Computed values

cubic Si4C3Ge (space group #215) | LDA (remark: doubtful) | density of states within about 0.2 eV of the Fermi energy: 0.113 states/eV per atom
tetragonal HfTi2N3 (space group #139) | GGA-PBE | density of states within about 0.2 eV of the Fermi energy: 0.373 states/eV per atom | Drude plasma energy ħω_p averaged over directions: 6.511 eV | basal-plane Drude plasma energy ħω_p: 7.596 eV | bare c-axis plasma frequency ωp,c: 3.431 eV | (ρλ)_avg over directions: 8.091 10⁻¹⁶ Ω m² | in-plane ρ0 × λ (⊥ c): 6.128 10⁻¹⁶ Ω m²
orthorhombic LuNbZr2H6 (space group #38), 1.5 GPa | rVV10 | density of states within about 0.2 eV of the Fermi energy: 0.529 states/eV per atom
rock-salt LaSb, (001) in-plane biaxial strain of +1% | vdW-DF2 (remark: doubtful) | density of states within about 0.2 eV of the Fermi energy: 0.090 states/eV per atom
HfTiVN3 (space group P3m1), at 16 GPa | rSCAN | density of states within about 0.2 eV of the Fermi energy: 0.456 states/eV per atom
B2 CoAl (space group Pm-3m), at 3 GPa | PW91 | density of states within about 0.2 eV of the Fermi energy: 0.412 states/eV per atom | average band velocity magnitude at EF: 2.879 10⁵ m/s | Drude plasma energy ħω_p averaged over directions: 3.984 eV | (ρλ)_avg over directions: 17.23 10⁻¹⁶ Ω m²
orthorhombic Ag2CuSb (space group #31) | GGA-PBEsol | density of states within about 0.2 eV of the Fermi energy: 0.240 states/eV per atom
VMo3P4 (space group Pmm2) | LDA | density of states within about 0.2 eV of the Fermi energy: 0.559 states/eV per atom